crystal	space group	case	theory	remark	E_f [eV]
VMo2NbS8	Cm	neutral S-on-Mo antisite (site 1 of 2), 24-atom cell, from the pure elements	BEEF-vdW	doubtful: it includes the strain energy of another functional's geometry	4.75
AlAuHf	P-6m2	neutral Al-site vacancy (V_{Al}), 36-site supercell, all Δμ = 0 relative to the elemental phases	HSE06	doubtful: it includes the strain energy of another functional's geometry	2.71
PbThRb2S4	P2/m	neutral S-site vacancy (V_{S}) (next to 2 Pb, 3 Rb and 1 Th), 32-site supercell, all Δμ = 0 relative to the elemental phases	PET-OMat-S (machine-learned potential)	-	3.51
Zn4Cd3Te7	P1	neutral Cd-site vacancy (V_{Cd}) (site 3 of 3), 42-site supercell, all Δμ = 0 relative to the elemental phases	PBEsol	-	2.31
Mn2BaAs2O	P4/mmm	neutral H interstitial (H_{i}), 24-site supercell, all Δμ = 0 relative to the elemental phases	r2SCAN	doubtful: it includes the strain energy of another functional's geometry	1.13
InCu2Ca	Pmma	neutral O interstitial (O_{i}), 32-site supercell, all Δμ = 0 relative to the elemental phases	MACE-MPA-0 (machine-learned potential)	-	-3.24
GaAl2P2As	Cm	neutral Cu interstitial, 36-atom cell, from the pure elements	LDA	doubtful: it includes the strain energy of another functional's geometry	1.70
Al3NiPt4Y2	P-4m2	neutral Pt-site vacancy (V_{Pt}) (site 3 of 3), 30-site supercell, all Δμ = 0 relative to the elemental phases	r2SCAN	-	2.77
CoRh2LaB	P4/mmm	neutral Co antisite on the La site (Co_{La}), 30-site supercell, all Δμ = 0 relative to the elemental phases	r2SCAN	doubtful: it includes the strain energy of another functional's geometry	2.86
Ti2Ta2Ru3Cu	R3m	neutral Ti vacancy (next to 3 Cu and 5 Ru), 32-atom cell, from the pure elements	r2SCAN	doubtful	2.18
Y8P3S4	C2/m	neutral P-site vacancy (V_{P}) (site 1 of 2), 30-site supercell, all Δμ = 0 relative to the elemental phases	PBEsol	-	3.77
ScSbTe	I4/mmm	neutral Sb-site vacancy (V_{Sb}), 30-site supercell, all Δμ = 0 relative to the elemental phases	r2SCAN-L	doubtful: it includes the strain energy of another functional's geometry	-0.83
ReMo3S7Te	Pm	neutral S-site vacancy (V_{S}) (site 6 of 7), 24-site supercell, all Δμ = 0 relative to the elemental phases	r2SCAN	doubtful: it includes the strain energy of another functional's geometry	3.01
Pt8La2P	Cm	neutral Pt-site vacancy (V_{Pt}) (site 1 of 5), 33-site supercell, all Δμ = 0 relative to the elemental phases	MS-PBEl	doubtful: it includes the strain energy of another functional's geometry	1.52
half-Heusler IrZrAs	F-43m	neutral As-site vacancy (V_{As}), 48-site supercell, all Δμ = 0 relative to the elemental phases	PET-OMAD-S (machine-learned potential)	-	4.24
Al5NiCoRu3	P4mm	neutral N interstitial (N_{i}), 40-site supercell, all Δμ = 0 relative to the elemental phases	PBEsol	-	0.94
Ag2CuAl2	R3m	neutral Cu vacancy, 35-atom cell, from the pure elements	r2SCAN	-	0.76
Rh7Mo	Fm-3m	neutral Rh-site vacancy (V_{Rh}) (next to 2 Mo and 10 Rh), 32-atom simulation cell, Mo-rich chemical potentials	BEEF-vdW	doubtful: it includes the strain energy of another functional's geometry	1.74
TiWTa2C4	Cmmm	neutral Ta antisite on the W site (Ta_{W}), 32-site supercell, all Δμ = 0 relative to the elemental phases	SevenNet-0 (machine-learned potential)	-	-1.60
Al2InAs3	Cmc21	neutral Al antisite on the As site (Al_{As}) (next to 2 Al and 2 In), 36-site supercell, all Δμ = 0 relative to the elemental phases	PBEsol	-	3.06
Nb3TaTi	P-1	neutral Ti antisite on the Nb site (Ti_{Nb}) (next to 4 Nb, 2 Ta and 2 Ti), 30-site supercell, all Δμ = 0 relative to the elemental phases	PET-OMAD-S (machine-learned potential)	-	0.11
Rh2RuYC	P4/mmm	neutral Ru antisite on the Rh site (Ru_{Rh}), 30-site supercell, all Δμ = 0 relative to the elemental phases	r2SCAN+D3(BJ)-ATM	-	0.40
ZnN2O6	Pa-3	neutral Zn-site vacancy (V_{Zn}), 36-site supercell, all Δμ = 0 relative to the elemental phases	revTPSS	doubtful: it includes the strain energy of another functional's geometry	5.42
CuGa4Al	I4/mcm	neutral Cu vacancy, 24-atom cell, from the pure elements	r2SCAN	-	0.55